DFT results

Compound & Method & Remark & Log10 of the forward rate constant in s⁻¹ (200 °C) & Log10 of the forward rate constant in s⁻¹ (300 °C) & Log10 of the forward rate constant in s⁻¹ (400 °C) \\
\hline
the reaction SiI2N(C(CH3)(NCH(CH3)2))(CH(CH3)2)* → SiIN(C(CH3)(NCH(CH3)2))(CH(CH3)2)* + I* on Ni/Si-terminated NiSi(111) & harmonic transition-state theory on rev-vdW-DF2 & this method missed its lab check on barriers; the saddle has no imaginary mode on a rigid slab; close to its periodic image, so may depend on the cell's size & 11.5 & 11.7 & 11.8 \\